| compound | symmetry | system | theory | remark | result |
|---|---|---|---|---|---|
| macedonite (PbTiO₃) | - | molybdenum incorporated on the titanium sublattice, at the chemical-potential limit giving the lowest formation energy, Δμ(Mo) = -1.07 eV, Δμ(Ti) = -4.66 eV (elemental references) | r²SCAN with HSE06 band edges | not checked against measurements | charge-state +2 formation energy (EF at the VB maximum) -3.00 eV; charge-state +1 formation energy (EF at the VB maximum) -1.29 eV; charge-state 0 formation energy (EF at the VB maximum) 1.10 eV; ΔHf (EF = E_VBM + Eg/2) 0.06 eV |
| H₂* + Cl* → HCl* + H* on Ru(0001) predosed to 6.9 Cl per nm² | - | slab cell with a surface area of 1.02 nm² | rev-vdW-DF2 | this method missed its lab check on clean surfaces' barriers | E_act vs. separately adsorbed reactants 1.04 eV |
| CaPtIn | Pnma | r2SCAN-relaxed structure, b < a < c | r²SCAN + SOC + Boltzmann transport with a constant mean free path | the same calculation in r2SCAN missed its lab check; so anisotropic that a polycrystal's value can lie far from the mean | ordinary Hall effect (OHE) coefficient in a weak a-axis magnetic field at 295 K (negative for electrons) 4.66 ×10⁻¹⁰ m³/C; normal Hall coefficient at 295 K (low field along b, negative for n-type conduction) -4.08 ×10⁻¹⁰ m³/C; ordinary weak-field Hall coefficient at 295 K with the field along the c axis (negative for electron-like carriers) 3.43 ×10⁻¹⁰ m³/C; orientation-averaged normal Hall coefficient at 295 K (low field, negative for n-type conduction) 1.34 ×10⁻¹⁰ m³/C |
| zinc-blende SiGe | - | zirconium interstitial defect, alloy with ordered site occupancies, in the most stable geometry found along its diffusion pathway | DFT (PBEsol) | not checked against measurements | diagonal component of the isotropic elastic dipole tensor, P11 = P22 = P33 (charge state +1, EF at VBM, positive for lattice expansion) 8.7 eV |
| non-crystalline SiO₂ with 4.1 surface OH groups per square nanometer | - | reaction O-H* + Ru(EtCp)2 → O-Ru(EtCp)* + EtCpH (Ru(EtCp)2 = bis(ethylcyclopentadienyl)ruthenium) at a full inhibitor layer of bis(dimethylamino)dimethylsilane (bound by SiMe2(NMe2)2 + H* → SiC4H12N* + C2H7N; 2.1 per nm²), less one molecule per cell,, in-plane cell area 1.45 nm² | HSE06-D3(BJ)//r²SCAN+rVV10 | not checked against measurements; one patch of a glass that a learned potential made; the reference layer relaxed to a lower form; the slab has a lower form | TS energy relative to separated reactants 1.37 eV; activation barrier from the adsorbed state 2.41 eV; reaction energy to the adsorbed products, relative to the separated reactants 0.79 eV; overall reaction energy, separated reactants to separated products 2.11 eV |
| gas-phase reaction GeH3(NEtMe) → GeH2(NEtMe) + H | - | - | ωB97M(2)//PBE0-D3(BJ) | - | BDE at 298 K 334.3 kJ mol⁻¹ |
| porous organosilicate glass (SiCOH) with a CH3:Si ratio of 2:3 (Si₂₇C₁₈O₄₅H₅₄ model) | - | reaction Si-O + HBr → Si-Br + H-O of one molecule with one Si-O bond, final state, one representative site with initial d(Si–O) = 1.62 Å and ∠Si–O–Si = 141°, attacked Si neighbors 4 O, leaving O neighbors 2 Si | r²SCAN+rVV10 | the glass is a bond-switching model | Si–O distance (attacked atom to leaving atom) 3.84 Å; Si(attacked)–Br(molecule) distance 2.21 Å; r(Br_mol···H_transferred) 3.03 Å; d(O_leaving–H_transferred) 0.97 Å |
| InGaZnO₄ | P2/m | vacancy–tin defect pair (V_Zn–Sn_In), Ga and Zn ordered in rows, charge -1, on the In site with 6 O at 2.17 to 2.23 Å, atom: O with 2 Ga at 1.84 Å and 1 Zn at 2.12 Å, 2.1 Å from the defect | HSE06 ΔSCF on r²SCAN geometries | such values missed their lab check | ΔEB(O 1s) relative to the same site in the perfect lattice -1.16 eV; O 1s core-level shift with respect to the site-averaged pristine bulk value -0.88 eV |
| InGaZnO4 (R3m) with Sb on 25% of the Zn sites (3.1×10²¹ cm⁻³) | - | crystal with Ga and Zn in separate layers, periodic array of neutral dopants, at the undoped r2SCAN lattice, site symmetry m, no spin-orbit coupling | LAK on r²SCAN geometries | not checked against measurements; its carriers are neither clearly free nor bound; the valence band edge is ill-defined | theoretical in-gap impurity band centroid above the valence band edge 1.29 eV; theoretical lower edge of the in-gap impurity band relative to the VBM 0.49 eV; theoretical upper edge of the in-gap impurity band relative to the VBM 1.57 eV; degree of filling of the impurity band in the forbidden gap 100 %; Sb contribution to the impurity band in the band gap 31 %; contribution of the atoms neighboring Sb to the in-gap impurity band 50 % |
| gaseous trimethylamine (NMe3) | - | N atom (bonded to 3 C), isolated molecule | PBEsol ΔSCF on r²SCAN+rVV10 geometries | - | EB(N 1s) (E_vac = 0, calibrated to one experimental line) 404.91 eV; ΔEB(N 1s) relative to N bound to 3 H in NH₃(g) -0.61 eV |
| rutile TiO2 with 1 Ga for Ti and 1 Ta for Ti in 8 formula units | - | lowest arrangement found, stress-free, space group Cm, the ideal rutile cell's axes a ≤ b | DFT (PBEsol) | the same calculation in r2SCAN+rVV10 missed its lab check; the cell is polar, so this may be a frozen ferroelectric's response; undoped rutile TiO2 comes out much too soft | soft-mode frequency along the a axis 48 cm⁻¹; soft-mode frequency (E ∥ b) 48 cm⁻¹; soft-mode frequency (E ∥ c) 102 cm⁻¹; fraction of the a-axis ionic permittivity due to the soft mode 0.13; ratio of the soft-mode dielectric strength to the ionic permittivity along b 0.13; soft-mode fraction of the ionic dielectric constant along c 0.19 |
| gas-phase reaction Ir(hfac)(chd) → Ir(chd) + hfac | - | chd: 1,3-cyclohexadiene, hfac: hexafluoroacetylacetonato | a collision-limit estimate on r²SCAN-D4//PBE0-D3(BJ) | not checked against measurements | upper limit of log10 k∞ (k∞ in s⁻¹) at 200 °C -36.7; upper limit of log10 k∞ (k∞ in s⁻¹) at 300 °C -26.4; upper limit of log10 k∞ (k∞ in s⁻¹) at 400 °C -19.2 |
| Al₃Ta(110)-Al surface carrying an atomic Cl adlayer | - | slab cell with a surface area of 1.4 nm² | rev-vdW-DF2 | the surface itself rearranges | electron work function at a surface coverage of 7.2 nm⁻² 5.32 eV; mean atoms-in-molecules (Bader) net charge per adsorbate at 7.2 per square nanometre -0.84 e; electron work function at a surface coverage of 8.6 nm⁻² 5.16 eV; mean atoms-in-molecules (Bader) net charge per adsorbate at 8.6 per square nanometre -0.83 e; electron work function at a surface coverage of 10.0 nm⁻² 5.10 eV; mean atoms-in-molecules (Bader) net charge per adsorbate at 10.0 per square nanometre -0.83 e |
| BuPO3H2 adsorbed on bare α-MoO3(010) | - | adsorbed without dissociation, 0.77/nm² | HSE06-D3//r²SCAN+rVV10 | not checked against measurements | Ead (negative values indicate attraction to the surface) -0.84 eV |
| a Si vacancy near the interface of Si4O5N2 on Si(001) | - | 3.3 Å into the Si from interface 2, at a site bonded to 4 Si | HSE06 hybrid DFT | one site in one model | total spin moment in charge state -1 1 μ_B; minimum silicon–silicon separation across the vacancy in the -1 charge state 2.84 Å; max. Hirshfeld spin per atom (Si, q = -1) 0.55 μ_B |
| amorphous In2O3 | - | O atom (of a hydroxyl; neighbours In at 2.16 Å (which has 5 O), In at 2.43 Å (6 O), In at 2.44 Å (6 O); H at 0.978 Å; 0.98 Å from the defect) at interstitial H (charge -1; as a hydroxyl; nearest metals In at 2.7 Å, In at 2.7 Å, In at 2.8 Å, In at 3.0 Å and In at 3.1 Å) | LAK ΔSCF on r²SCAN geometries | a learned potential made the glass; it may ionize in a larger cell; metals trap two of the electrons, and in HSE06 such forms are almost never as stable as charge +1; without the cell's charged background, about 0.2 eV higher per unit of positive charge | ΔEB(O 1s) with respect to the pristine-film O average 1.15 eV |
| adsorbate-free W (110) facet | - | C atom (in C2H5; bonded to 3 H and C, and to W of the surface; one of 2 alike) of reacted AlEt3 (split into C2H5Al (on W) and 2 × C2H5 (on W)), at a coverage of 0.88/nm² | r²SCAN on r²SCAN+rVV10 geometries | other products may be lower | C Bader charge (ground state) -0.02 e; Bader charge of C with the core hole (hole charge included) -1.09 e; core-hole-induced increase in the adsorbate's Bader electron count (overestimates CT) 0.64; difference between the highest and lowest initial-state C 1s shifts of like atoms 0.09 eV |
| gas-phase reaction Si3H8 + HF → SiH(SiH3)2F + H2 | - | - | PBE0-D3(BJ) | - | absolute wavenumber of the transition state's imaginary normal mode 1089 cm⁻¹; internuclear distance of the partially broken F-H bond in the activated complex 1.252 Å; internuclear distance of the partially broken Si-H bond in the activated complex 1.708 Å; d(H-H) of the forming bond in the transition state 0.940 Å; forming Si-F bond length in the transition state 2.001 Å |
| H-transfer step from adsorbed CHNH to the Ni(111) surface, CHNH* → HCN* + H* | - | - | RPBE//rev-vdW-DF2 | not checked against measurements | reaction energy E_rxn, non-interacting separate adsorbates -0.14 eV |
| amorphous In-Ga-Zn-O (In:Ga:Zn = 10:1:1) | - | O atom (of a hydroxyl; neighbours In at 2.29 Å (which has 6 O), In at 2.34 Å (6 O), In at 2.43 Å (6 O); H at 0.974 Å; 0.97 Å from the defect) at interstitial H (charge +1; as a hydroxyl; nearest metals In at 2.6 Å, In at 2.7 Å, In at 2.7 Å, Ga at 2.9 Å and In at 3.0 Å), 1 eV smearing, energy calibration from the experimental ZnO peak position | r²SCAN with half a core hole | not checked against measurements; a learned potential made the glass | cross section at the 1st of 2 maxima in the O K-edge NEXAFS spectrum 1.31 Mb; cross section at the 2nd of 2 maxima in the O K-edge NEXAFS 0.48 Mb |
| unsaturated bond on a Si atom bonded to three N atoms, close to the interface of Si₃N₄ on the polar faces of GaN | - | 5.1 Å into the amorphous Si3N4 from interface 2, the N face, (000-1), of GaN against Si3N4, total charge 0, reaction: Si-H → bare Si + H on a nearby anion | HISS | one path at one site in one model; not checked against measurements | reaction energy, ΔE 1.59 eV |
| chain-C6 adsorbed on Al-terminated θ-CuAl2(001) | - | chain-C6: a chain of bare carbon atoms | r²SCAN+rVV10//rev-vdW-DF2 | the same calculation in rev-vdW-DF2 missed its lab check | formation energy relative to CH₄(g) and H₂(g) 11.75 eV |
| the reaction MoO2Cl2* → MoO2Cl* + Cl* on Si-terminated tetragonal MoSi2(112) precovered with 16.9 Si per nm² | - | 1.24 nm² cell | harmonic transition-state theory on RPBE//rev-vdW-DF2 | the surface itself rearranges; the layer rearranges into a lower form than its reference; the layer has a lower arrangement that the search missed; counts from the reactant's rearranged layer; may be too fast, as any rise to the separated fragments isn't counted | log10 of the forward rate coefficient in s⁻¹ at 200 °C 9.5; log10 of the forward rate coefficient in s⁻¹ at 300 °C 10.0; log10 of the forward rate coefficient in s⁻¹ at 400 °C 10.4 |
| GaN | - | vacancy–iron defect pair (V_N–Fe_Ga), charge 0, spin 2, about Cs symmetry, nucleus: Fe with 3 N at 1.99 to 2.03 Å, part of the defect and with the most spin | r²SCAN on HSE06 geometries | transition-metal guests' couplings missed their lab check; the orbital term is left out, and may be large | ⁵⁷Fe isotropic HFC constant -6.97 MHz; axial component T of the ⁵⁷Fe hyperfine tensor (A∥ = a_iso + 2T) 4.62 MHz |
| Si-C bond-breaking step in wet etching of low-k SiCOH (modeled by the SiF₃-CH₃ cluster) by aqueous OH⁻ | - | explicit solvation by 4 further H2O, 1 mol dm⁻³ etchant, by an associative mechanism | ωB97M-V/C-PCM//B3LYP-D4 | this method missed its lab check; in ωB97M-V/SMD it lies below a neighboring minimum, so is no barrier from that side | activation free energy ΔG‡ from the isolated reactants to TS1 at 25 °C (H transfer with formation of the Si-O bond) 35.2 kJ mol⁻¹ |
| tetragonal (P42/nmc) HfO2 with La on 12.5% of the cation sites and compensating vacancies on 3.12% of the O sites | - | clamped to the polar phase's (001) plane at -2% biaxial strain, in its own lowest orientation, one quasi-random Hf28La4O62 cell | DFT-LDA | the same calculation in r2SCAN+rVV10 missed its lab check; the tetragonal cell is distorted, and is tetragonal only on average | εr^S (static, mean) 30.5; static relative permittivity perpendicular to the film (constant strain, fourfold axis normal to the film) 26.4; ε_min^S (static, smallest principal value) 23.0; intermediate principal low-frequency dielectric constant at constant strain, ionic plus electronic 25.5; largest principal static dielectric constant at fixed strain 43.0 |
| monoclinic ZrO₂ | P2₁/c | silicon incorporated on the zirconium sublattice, charge -1, spin 1/2, about C1 symmetry, nucleus: O with 1 Si at 1.66 Å and 2 Zr at 2.13 to 2.22 Å, 1.66 Å from the atom with the most spin | PBEsol on HSE06 geometries | - | isotropic hyperfine parameter a for ¹⁷O -60.4 MHz; b(¹⁷O) in A∥ = a + 2b -7.87 MHz; eQV_zz/h at the ¹⁷O nucleus -3.11 MHz; local spin population from Voronoi analysis 0.052 electrons |
| the reaction NH3* → NH2* + H* on Cu(111) | - | - | rev-vdW-DF2 | not checked against measurements | reaction energy E_rxn, non-interacting separate adsorbates 0.54 eV |
| bare (110) face of molybdenum | - | reaction MoCl5 → MoCl5* (between the inhibitors) at a full inhibitor layer of 1-octanethiol (bound by OctSH → C8H17S* + ½ H2; 5.9 per nm²), less one molecule per cell,, in-plane cell area 1.54 nm² | rev-vdW-DF2//r²SCAN+rVV10 | not checked against measurements; the adsorbed precursor is ionized, so this holds only at about one per cell; the inhibitors move aside, over an unknown barrier; the reference layer relaxed to a lower form; the top may be a constrained point on the way into the layer | activation barrier from the adsorbed state 1.18 eV |
| NiAl | Pm3̄m | free-standing (111) nanofilm (thickness 3.06 nm), 37 atomic planes thick, aluminum outermost on each side | r2SCAN meta-GGA | - | density of states at the Fermi level 0.467 states/(eV atom) |
| gaseous Ga(acac)3 | - | name: tris(acetylacetonato)gallium | PBE0-D3(BJ)//ωB97X-D3(BJ) | not checked against measurements | VIE 7.74 eV; adiabatic ionization energy (AIE) 7.47 eV; adiabatic electron affinity EA_ad 0.16 eV; vertical detachment energy of the anion 0.64 eV |
| free pair of neutral germanium and gold atoms | - | state: lowest found, energy reference: free atoms | scalar-relativistic CCSD(T) | not checked against measurements | interatomic potential energy U(r) at r = 0.9 Å 328.0 eV; interatomic potential energy U(r) at r = 1 Å 206.1 eV; interatomic potential energy U(r) at r = 1.1 Å 128.5 eV; interatomic potential energy U(r) at r = 1.2 Å 79.93 eV; interatomic potential energy U(r) at r = 1.3 Å 49.21 eV; interatomic potential energy U(r) at r = 1.4 Å 29.85 eV |